First-principles data

Task: estimate the DFT (LDA) result for the (001) surface of B20 NiSi (P213) (8.9 Å film).
Answer: density of states within about 0.2 eV of the Fermi level 0.312 states/eV per atom

Q: What does DFT (LDA) give for tellurium (001) (Pm$\bar{3}$m, No. 221) (d$_{slab}$ = 6.4 Å)?
A: The density of states within about 0.2 eV of the Fermi level is 0.776 states/eV per atom.

Q: What does DFT-PBE give for a slab cut parallel to the (001) plane of manganese aluminum germanide (approx. thickness 12 Å, In instead of the outermost Al)?
A: The density of states within about 0.2 eV of the Fermi level is 0.488 states/eV per atom, the spin polarisation near the Fermi level is -16.01 % and the largest spin moment on one atom is 1.847 μB.

Task: estimate the DFT-PBE result for the (010) surface of TiWGa6 (C2/m) (5.7 Å film).
Answer: density of states within about 0.2 eV of the Fermi level 0.584 states/eV per atom